compound  symmetry  method  near-Fermi-level density of states (DOS, window half-width ≈ 0.2 eV) [states/eV per atom]  DOS spin polarization near EF [%]  max. atomic spin moment ms [μB]
tetragonal Cu2CoSc3  P4/mmm  DFT-HSE06  0.542  11.23  1.590